La on Zr's site in monoclinic ZrO2 (space group P21/c) (charge +1, spin 1, about C1 symmetry, nucleus: Zr with 7 O at 2.03 to 2.45 Å, 2.06 Å from the atom with the most spin) was studied in DD-PBE0 on HSE06 geometries (remark: a lower, rearranged state exists; the isotropic part lacks core polarization), where its Zr-91 spin-dipolar hyperfine constant A_dip (A∥ = A_iso + 2A_dip) equals 0.41 MHz.
Within r²SCAN+rVV10, wurtzite AlN with In on 4.17% of the cation sites and Gd on 4.17% of the cation sites (stress-free, one quasi-random Al44In2Gd2N48 cell, single domain) (remark: not checked against measurements) is found to have a C11 of 368 GPa, a C12 of 139 GPa, a C13 of 111 GPa, a C33 of 353 GPa and a C44 of 109 GPa.